First-principles data

N at the Σ19 (116) symmetric tilt grain boundary about [1-10] in bcc W, best interstitial site found, one segregated atom per 0.62 nm² of boundary plane; DFT-r2SCAN (remark: this method missed its lab check); segregation energy from interstitial solution in bulk tungsten (negative when the solute is bound): -2.78 eV